r2SCAN+rVV10//rev-vdW-DF2 predicts that the reaction of adsorbed Al(CH3CH(CH2)CH3)3 with adsorbed RuCl2(CO)3 to give adsorbed Al(CH3CH(CH2)CH3)3Cl and RuCl(CO)3 on the Al/Ru-terminated (110) surface of RuAl (remark: this method puts whole depositions too far uphill; the slab's lower magnetic state isn't used) has a Δ_rE for separately adsorbed species of 0.22 eV. optB88-vdW//rev-vdW-DF2 predicts that the reaction Al(CH3CH(CH2)CH3)(acac)* → Al(acac)* + CH3CH(CH2)CH3* on Al-terminated NiAl(100) (acac: acetylacetonate) (remark: this method puts whole depositions too far uphill) has a Δ_rE for separately adsorbed species of 0.52 eV. rev-vdW-DF2 predicts that the reaction Si2H6* → 2 SiH3* on Si-terminated tetragonal WSi2(112) precovered with 14.5 Si per nm² (supercell area of 1.24 nm²) (remark: not checked against measurements; the surface itself rearranges; the layer rearranges into a lower form than its reference; an adsorbed state may be short-lived; the search may have missed a lower arrangement of the layer) has a Δ_rE for separately adsorbed species of -1.59 eV. r2SCAN on r2SCAN+rVV10 geometries gives the reaction Si-CH3 + H2S → Si-SH + CH4 of one molecule with one Si-CH3 bond in OSG network (SiCOH) of composition Si22C22O33H66 with as many CH3 groups as silicon atoms (attack on Si bonded to 2 O and 2 C, cleaving one 1.85 Å bond to C that carries 3 H and 1 Si, at 111°, 111° and 112° to that bond, site chosen for low product energy) (remark: the same calculation in r2SCAN+rVV10 missed its lab check on reaction energies; the glass is a bond-switching model) an overall reaction energy from the separated molecule and glass to the reacted glass and gaseous by-product (negative if exothermic) of -0.77 eV. r2SCAN+rVV10//rev-vdW-DF2 gives the reaction cyclo[CHCHCHCHCHCHCHCH]* → cyclo[CCHCHCHCHCHCHCH]* + H* on Al/Cu-terminated η2-CuAl(001) (axes b < c < a) (remark: not checked against measurements) a Δ_rE for separately adsorbed species of 0.94 eV. RPBE//rev-vdW-DF2 predicts that the dissociation of Ir(cyclo[C(CH2)CHCHCHCH])(CHD)* into Ir(CHD)* and cyclo[C(CH2)CHCHCHCH]* on the Ir(100) surface (chd: 1,3-cyclohexadiene) (remark: this method puts whole depositions too far uphill; an adsorbate's ring lies on the surface, and has nearly left its metal) has a Δ_rE for separately adsorbed species of -0.80 eV. RPBE//r2SCAN+rVV10 predicts that the reaction O-H* + MoOCl4 → O-MoOCl3* + HCl (first ligand exchange) on hydroxylated HfO2 (monoclinic) (-111), 2.3 terminal + 2.3 bridging OH/nm^2 (1.31 nm² supercell) (remark: not checked against measurements; a surface atom is also pulled from its site) has an E_rxn at the most stable site found (separated products vs. separated reactants) of -0.08 eV. optB88-vdW//rev-vdW-DF2 predicts that NiCl* → Ni* + Cl* bond scission on Si-terminated NiSi2 (111) pre-covered with 15.6 Ni nm⁻² (supercell area of 1.15 nm²) (remark: this method puts whole depositions too far uphill) has a Δ_rE for separately adsorbed species of 0.62 eV. RPBE//rev-vdW-DF2 predicts that the elementary step CHC* → CH* + C* on the Al/Cu-terminated (101) surface of θ-CuAl2 (remark: not checked against measurements; the surface itself rearranges) has a Δ_rE for separately adsorbed species of 0.42 eV. ωB97M-V//r2SCAN+rVV10 predicts that the ligand transfer F* + AlH(CH3)2 → H* + AlF(CH3)2, which hands H to a top Al atom (originally bonded to 4 F and 2 O) on amorphous AlOF (a-AlOF) (1.39 nm² supercell) (remark: not checked against measurements; one site of one small amorphous model; the ligand ends on another atom; the starting site has a lower form) has an energy of reaction between the separated reactants and the separated products of 0.14 eV and a desorption energy of the gaseous reaction product of 1.76 eV. r2SCAN+rVV10//rev-vdW-DF2 predicts that the reaction CH3Br* → CH3* + Br* on Si-terminated ZrSi2(021) (axes c < a < b) (remark: not checked against measurements) has a Δ_rE for separately adsorbed species of -2.62 eV. optB88-vdW//rev-vdW-DF2 gives the reaction N2H4* → NH2NH* + H* on Rh(211) precovered with 5.6 Cl per nm² (1.07 nm² cell) (remark: not checked against measurements) a Δ_rE for separately adsorbed species of 0.31 eV. RPBE//rev-vdW-DF2 gives H2* → 2 H* on CO-precovered Ru(0001) (5.9 CO/nm²) (supercell area of 1.02 nm²) (remark: not checked against measurements) a Δ_rE for separately adsorbed species of -0.59 eV. PBE0-D3(BJ) on r2SCAN+rVV10 geometries gives the reaction B-C + CH3OH → B-OCH3 + H-C of one molecule with one B-C bond in H-containing amorphous SiBCN (8 at.% H, simulated as Si28B24N54C8H10) (one 1.53 Å B-C bond singled out for a low TS, attacked B center bearing 2 N and 1 C, outgoing C attached to 2 B and 2 Si with its other bonds 86°, 113° and 129° from the one that breaks) (remark: the same calculation in r2SCAN+rVV10 missed its lab check on reaction energies; the glass is a bond-switching model; this glass's gap and easiest reactions may be those of defects) an energy change on reaction, starting from the free gas and the gas-free glass (negative when favoured) of -0.40 eV. r2SCAN+rVV10 gives the reaction Cl* + H* → HCl(g) (recombinative desorption) at two bonded surface atoms (Ga-Cl and As-H) on otherwise clean GaAs(111)A-2×2 (1.66 nm² cell) (remark: not checked against measurements) an energy of reaction to the separated products of 1.11 eV, an energy change of reaction up to the adsorbed products of 0.85 eV and an energy cost of desorbing the gaseous product from the surface of 0.26 eV. RPBE//rev-vdW-DF2 gives the reaction N2O* → NO* + N* on Mo(110) precovered with 2.9 (CH3)3CN per nm² (1.75 nm² cell) (remark: not checked against measurements; an adsorbed state may be short-lived; it may split as it lands) a Δ_rE for separately adsorbed species of -2.33 eV. HSE06-D3(BJ)//r2SCAN+rVV10 gives the etch step (*N)(*O)2SiF + HCl(g) → (*O)2SiClF···*NH (HCl adding across the Si-N back bond) on amorphous Si2N2O with surface concentrations [NH2] = 1.7 nm⁻², [OH] = 3.4 nm⁻² and [NH] = 3.4 nm⁻² (at the Si that starts bonded to F at 1.59, O at 1.62, O at 1.62 and N at 1.70 Å, 1.18 nm² cell) (remark: not checked against measurements; one patch of a glass that a learned potential made; one site of one small amorphous model; the surface is metastable, as it has a lower form) a product energy relative to the separated reactants at the best site found of -0.27 eV. HSE06-D3(BJ)//r2SCAN+rVV10 with a ωB97M-V cluster correction predicts that the reaction O-SiH2(NHtBu)* + MeOH → O-SiH2(OMe)* + tBuNH2 (co-reactant's ligand exchange; following O-H* + SiH2(NHtBu)2 → O-SiH2(NHtBu)* + tBuNH2; the grafted Si is bonded to one O of the surface) on α-cristobalite SiO2(101) at a hydroxyl coverage of 4.9 nm⁻² (one OH per silanol Si) (cell area 1.63 nm²) (remark: not checked against measurements; the by-product is still bonded) has an energy of reaction with all products still adsorbed, relative to the isolated reactants of -0.32 eV and a ΔE for desorption of the volatile product of 0.19 eV. rev-vdW-DF2//r2SCAN+rVV10 predicts that the ligand transfer F* + Ga(CH3)3 → CH3* + GaF(CH3)2, which hands CH3 to a top La atom (originally bonded to 9 F) on (0001)-oriented LaF3 surface (1.33 nm² supercell) (remark: not checked against measurements; the ligand ends on another atom) has an energy of reaction between the separated reactants and the separated products of 1.60 eV and a desorption energy of the gaseous reaction product of 0.80 eV. HSE06-D3(BJ)//r2SCAN+rVV10 predicts that the reaction NH2* + H* → NH3(g) (recombinative desorption) at two neighbouring top atoms (In-NH2 and In-H) on otherwise H-covered InN(0001) (H on three top atoms in four, 1.30 nm² cell) (remark: not checked against measurements; the surface rearranged as it relaxed) has an energy of reaction to the separated products of 1.35 eV. optB88-vdW//rev-vdW-DF2 predicts that the reaction TiCp(NH)Cl3* → Ti(HCl)CpNCl2* on N/Ti-terminated TiN(100) (remark: this method puts whole depositions too far uphill) has a Δ_rE for separately adsorbed species of 1.90 eV. RPBE//rev-vdW-DF2 gives the bond scission of adsorbed SiH2SiH2SiH2 that gives SiH2SiH2* and SiH2* on the Si-terminated (110) surface of Mo5Si3 (remark: not checked against measurements) a Δ_rE for separately adsorbed species of 0.21 eV. RPBE//rev-vdW-DF2 predicts that the reaction Si(CH3)2(OCH(CH2N(CH3)2)(CH3))* → Si(CH3)(OCH(CH2N(CH3)2)(CH3))* + CH3* on Ni(111) (remark: not checked against measurements) has a Δ_rE for separately adsorbed species of 0.02 eV. rev-vdW-DF2 predicts that the dissociation step cyclo[CH2CH2CHCHCH]_ads → CpH_ads + H_ads on the Ni2Al3(10-11) slab terminated by Al (remark: not checked against measurements) has a Δ_rE for separately adsorbed species of 0.02 eV. r2SCAN+rVV10 predicts that the reaction Sb(CH3)3(g) → Sb(CH3)2* + CH3* (dissociative adsorption) at the two atoms of one dimer (bare As and bare As) on clean InAs(001) with the β2(2×4) reconstruction (outermost-layer dimer, 2.96 nm² slab cell) (remark: not checked against measurements) has an energy of the product at the best site found, relative to the separated reactants of -0.36 eV. r2SCAN+rVV10 predicts that the reaction Si-O + HF → Si-F + H-O of one molecule with one Si-O bond in amorphous CaMgSi2O6 (at one 1.65 Å bond picked as typical, with the attacked Si bonded to 4 O, and the leaving O to 2 Si at an angle of 121° to the bond) (remark: this method missed its lab check on reaction energies; a learned potential made the glass; other bonds change too; the search is unsure in glasses with a metal) has an energy change on reaction, starting from the free gas and the gas-free glass (negative when favoured) of 0.22 eV. RPBE//r2SCAN+rVV10 gives the etch step (*Ge)2(*GeH)GeH + F2(g) → (*Ge)2(*GeH)GeF + HF(g) (F2 replacing H) on H/Ge(100)-(2×1) with H-Ge-Ge-H dimers (cell area 1.28 nm²) (remark: not checked against measurements) a net energy change from isolated reactants to isolated products of -5.72 eV. r2SCAN+rVV10//rev-vdW-DF2 predicts that the reaction Hf(N(CH3)2)2Cp(NH)* → Hf(N(CH3)2)2CpN* + H* on Hf/N-terminated HfN(100) (remark: this method puts whole depositions too far uphill) has a Δ_rE for separately adsorbed species of 0.25 eV. r2SCAN+rVV10//rev-vdW-DF2 predicts that the reaction Si3H8* → SiH3SiH2* + SiH3* on Si-terminated PtSi(011) (axes b < a < c) precovered with 3.8 CH3 per nm² (supercell area of 1.58 nm²) (remark: not checked against measurements) has a Δ_rE for separately adsorbed species of -1.74 eV. r2SCAN+rVV10//rev-vdW-DF2 predicts that *CH3C(CH3)O → *CH3C(CH2)O + *H over W(110) (remark: not checked against measurements) has a Δ_rE for separately adsorbed species of -0.88 eV. ωB97M-V//r2SCAN+rVV10 predicts that the ligand transfer O* + CCl4 → O-CCl3* + Cl*, which hands Cl to a top Sc atom (originally bonded to 5 O) on clean Sc2O3(111) slab with the bixbyite structure (1.67 nm² supercell) (remark: not checked against measurements; the ligand ends on another atom) has an energy change from the separated reactants to the product of -3.40 eV. PBE0-D3(BJ) on r2SCAN+rVV10 geometries predicts that the reaction La-O + CH3OH → La-OCH3 + H-O of one molecule with one La-O bond in LaAlO3 in non-crystalline form (one 2.45 Å bond, chosen for its low-lying saddle point, between the attacked La (bonded to 7 O) and the leaving O (bonded to 1 Al and 2 La, at 96° and 122° to the bond)) (remark: the same calculation in r2SCAN+rVV10 missed its lab check on reaction energies; a learned potential made the glass; other bonds change too; the search is unsure in glasses with a metal; the molecule falls apart with no barrier; the attacked bond doesn't fully break; includes a lasting rearrangement of the glass) has an energy change on reaction, starting from the free gas and the gas-free glass (negative when favoured) of -0.28 eV.